Task: estimate the r2SCAN result for Li on Y's site in rhombohedral YOF (R-3m) (remark: this charge state isn't settled).
Answer: Bader charge of the Li atom (defect charge +3) 0.92 e, Bader charge of the Li atom (defect charge +2) 0.91 e and Bader charge of the Li atom (defect charge +1) 0.92 e